DFT results

DFT (PBEsol) run on Al5Ta3 (Pmmm) finished: Debye temperature from elastic constants = 390.8 K
PBE+D3(BJ) run on InB3N4 (P-6m2) finished: mass per unit volume = 3.537 g/cc, mean NN distance = 1.703 Å, lattice parameter a = 2.950 Å, c = 12.66 Å, mean distance d_avg of the 3 nearest atoms from the In site = 1.703 Å
revPBE run on Al3P2As (Imm2) finished: calculated band gap = 1.5 eV
GFN1-xTB (tight binding) run on B4P2AsSb (Pmm2), +2% [001] uniaxial strain (remark: without LO-TO splitting) finished: highest Γ-point phonon frequency = 730 cm^-1
DFT (PBEsol) run on Al6Ni4HfBa (P6/mmm), biaxially strained by -1.2% in the (0001) plane finished: electronic density of states near the Fermi level (within about 0.4 eV) = 0.563 states/eV per atom, ΔE vs. the undeformed cell = 2.995 meV/atom, half-trace of the in-plane stress tensor (compression negative) = -2.574 GPa
rev-vdW-DF2 run on WTa3C4 (R-3m), +2% strain along the [0001] axis, no transverse cell relaxation finished: calculated band gap = 0.0 eV
SevenNet-l3i5+D3(BJ) (machine-learned potential) run on SbAlSe2Te (R3m) finished: second-order elastic constant C44 = 19.96 GPa, Hill-averaged Poisson ratio = 0.329
DFT (PBEsol) run on MgZn3O4 (Cc) finished: cell volume per atom = 12 Å³/atom
DFT (PBE) run on Hf2ScKO6 (Amm2), pressurized to 2.5 GPa finished: longest K–X distance (X = first-shell neighbor) = 3.620 Å, volumetric change = -1.780 %
DFT (PBE) run on Cr2GdKO6 (P4/mmm), under biaxial strain of -4.5% in the (001) plane, other dimensions fixed finished: calculated band gap = 0.0 eV
r2SCAN meta-GGA run on Al2TiLa3O9 (Cmmm), biaxially strained by +0.8% in the (001) plane finished: calculated band gap = 0.0 eV
vdW-DF-C09 run on ordered Hf0.5Zr0.5N (P-6m2), +2.4% [0001] uniaxial strain finished: cell volume per atom = 12 Å³/atom
DFT (PBEsol) run on Ni3CoGeSi3 (Pm), biaxially strained by +3% in the (010) plane finished: calculated band gap = 0.0 eV
DFT (PBEsol) run on Ti3Cr3Al2C4 (P-3m1) finished: electronic density of states near the Fermi level (within about 0.4 eV) = 0.615 states/eV per atom, spin polarization near the Fermi level = 6.21 %, largest local spin magnetic moment μ_spin = 0.161 μ_B
DFT (PBE) run on Ti2CN (P4/mmm), -1.6% [100] uniaxial strain finished: electronic density of states near the Fermi level (within about 0.2 eV) = 0.317 states/eV per atom, Fermi velocity averaged over the Fermi surface = 6.009 10⁵ m/s, ΔE vs. the undeformed cell = 3.799 meV/atom, uniaxial stress σ (positive in tension) = -7.796 GPa
DFT (PBEsol) run on CuPt-ordered In0.5Ga0.5Sb, pressurized to 2 GPa finished: volumetric change = -3.874 %